DFT results

crystal  symmetry  theory  average Bader charge of Ca [e]  average Bader charge of Ti [e]  average Bader charge of Ta [e]  average Bader charge of N [e]
Ca₃TiTa₃N₈  R3̄m  r2SCAN meta-GGA  1.43  2.04  2.52  -1.73